First-principles data

the In$_{4}$HgTe$_{2}$Se (20$\bar{1}$) surface (P2/m, no. 10) was studied in r2SCAN+rVV10 (remark: perhaps lowered by a distortion), where its surface energy equals 0.5 J/m2.
the Sn$_{4}$SbTe$_{3}$ (100) surface (I4/mmm, no. 139) was studied in r2SCAN+rVV10, where its surface energy equals 0.4 J/m2.
Within r²SCAN, the Cd$_{4}$Te$_{3}$Se (001) surface (Pmm2, no. 25) is found to have a surface energy of 0.4 J/m2.
Within r²SCAN, the Sn$_{2}$PtHf$_{6}$ (10$\bar{1}$1) surface (P$\bar{6}$2m, no. 189) is found to have a surface energy of 1.9 J/m2.
Within r²SCAN, the (011) surface of Pt3Si (Pnma) is found to have a surface energy of 1.5 J/m2.
The (10-12) surface of Ta5Si3N (P63/mcm) was studied in GGA-PBEsol, where its surface energy equals 2.5 J/m2.
the Al$_{2}$Zr (100) surface (Fd$\bar{3}$m, no. 227) was studied in r²SCAN, where its surface energy equals 1.8 J/m2.
a FeSm2SrS5(001) slab (I4/mcm) was studied in r²SCAN, where its surface energy equals 0.7 J/m2.
the Hf$_{4}$N$_{3}$ (0001) surface (R3m, no. 160) was studied in r²SCAN, where its surface energy equals 2.3 J/m2.
Within r²SCAN, the Hf$_{4}$BaN$_{6}$ (100) surface (C2/m, no. 12) is found to have a surface energy of 0.6 J/m2.
the Ga$_{2}$Ir$_{3}$Y (21$\bar{3}$1) surface (P6/mmm, no. 191) was studied in r²SCAN, where its surface energy equals 1.7 J/m2.
the Pd$_{5}$Se$_{4}$ (10$\bar{1}$) surface (P2$_{1}$/c, no. 14) was studied in RPBE, where its surface energy equals 0.4 J/m2.
Within r²SCAN, the SnIn$_{2}$Pr (101) surface (P4/mmm, no. 123) is found to have a surface energy of 0.8 J/m2.
the InScS$_{3}$ (010) surface (Cmc2$_{1}$, no. 36) was studied in r2SCAN+rVV10, where its surface energy equals 0.1 J/m2.
the Ir$_{2}$LaAs$_{2}$ (102) surface (P4/nmm, no. 129) was studied in r2SCAN+rVV10, where its surface energy equals 1.2 J/m2.
the Zn$_{2}$PtTi (100) surface (Fm$\bar{3}$m, no. 225) was studied in LDA, where its surface energy equals 1.8 J/m2.
the Heusler GaTiFe$_{2}$ (111) surface was studied in r²SCAN, where its surface energy equals 1.9 J/m2.
The (100) surface of ScPtSi2 (Pnma) was studied in r²SCAN, where its surface energy equals 1.6 J/m2.
The (110) surface of BaAl4 (I4/mmm) was studied in r²SCAN, where its surface energy equals 0.9 J/m2.
The (11-1) surface of CuSn2As3 (Cc) was studied in r2SCAN+rVV10, where its surface energy equals 0.7 J/m2.
Within r²SCAN, the (100) surface of Cu11In9 (P2/m) is found to have a surface energy of 1.0 J/m2.
Within r²SCAN, the HfSe$_{2}$S (001) surface (P2$_{1}$/m, no. 11) is found to have a surface energy of 0.0 J/m2.
Within r²SCAN, the IrCuBa$_{2}$O$_{6}$ (101) surface (I4/m, no. 87) (remark: may be polar) is found to have a surface energy of 0.8 J/m2.
Within RPBE, the NiAs-type SnPt (20$\bar{2}$1) surface is found to have a surface energy of 0.8 J/m2.
The (201) surface of Hf5Te (C2/m) was studied in r²SCAN, where its surface energy equals 1.4 J/m2.
the AuCu II (001) surface was studied in RPBE, where its surface energy equals 0.9 J/m2.
the Nb$_{3}$Ta (100) surface (Fm$\bar{3}$m, no. 225) was studied in r²SCAN, where its surface energy equals 2.5 J/m2.
Within r²SCAN, the OsMnDy (011) surface (Cmcm, no. 63) is found to have a surface energy of 1.9 J/m2.
Within r2SCAN+rVV10, the Sc$_{6}$Sb$_{5}$Te (10$\bar{1}$) surface (C2/m, no. 12) is found to have a surface energy of 0.7 J/m2.
the Ti3P-type Ta$_{3}$Ge (120) surface was studied in r2SCAN+rVV10, where its surface energy equals 2.8 J/m2.
Within r2SCAN+rVV10, the Sn$_{3}$AgHf$_{5}$ (10$\bar{1}$1) surface (P6$_{3}$/mcm, no. 193) (remark: perhaps lowered by a distortion) is found to have a surface energy of 1.8 J/m2.
The (10-11) surface of Y3ZrO6 (R-3) was studied in r2SCAN+rVV10 (remark: may be polar), where its surface energy equals 1.3 J/m2.